Computed values

crystal, symmetry, case, method, out-of-plane strain normal to (0001) [%]
TiMn2 Laves phase, -, biaxially strained by +2% in the (0001) plane, DFT (PBE), -1.847
rhombohedral Sb2Se2Te, R-3m, biaxially strained by +1% in the (0001) plane, PBE+D3(BJ), -1.101
trigonal TiSn2S3Se3, P3m1, biaxially strained by +0.8% in the (0001) plane, PBE+D3(BJ), -0.621
hexagonal zinc sulphide, -, biaxially strained by -2.4% in the (0001) plane, DFT (PBEsol), 1.527
w-boron nitride, P63mc, biaxially strained by +2% in the (0001) plane, DFT (PBE), -0.211
V4AlC3 MAX phase, -, biaxially strained by +1.5% in the (0001) plane, DFT (PBE), -0.904
hexagonal Al2SeS, P-6m2, biaxially strained by -0.8% in the (0001) plane, PBE+D3(BJ), 0.417
hexagonal ThGa2, P6/mmm, biaxially strained by +0.75% in the (0001) plane, DFT (PBEsol), -0.782
trigonal Zr3CN2, P-3m1, biaxially strained by -1% in the (0001) plane, DFT (PBEsol), 0.729
titanium aluminum carbide 312 MAX phase, -, biaxially strained by +1% in the (0001) plane, DFT (PBEsol), -0.471
hexagonal TiMoS4, P-6m2, biaxially strained by +3% in the (0001) plane, r2SCAN+D3(BJ), -1.094
trigonal SrCeO3 (strontium cerate), P3m1, biaxially strained by -2% in the (0001) plane, DFT (PBE), 2.069